InGaZnO4 in the amorphous state, Ga atom (bonded to 4 O; 2.70 Å from the defect) at an O vacancy (charge +2; the missing O was bonded to 1 In, 1 Ga and 1 Zn; nearest metals Zn at 2.3 Å, In at 2.6 Å, Ga at 2.7 Å, Zn at 3.2 Å and In at 3.4 Å)
functional: HSE06 on r2SCAN geometries
remark: such values missed their lab check; a learned potential made the glass
⁷¹Ga quadrupole coupling C_Q (eQV_zz/h): 16.0 MHz